Calculated properties

| crystal | space group | system | method | work function [eV] |
|---|---|---|---|---|
| Nb8Au(101) surface | I4/mmm, #139 | film thickness 12.7 Å | r²SCAN+SOC | 3.63 |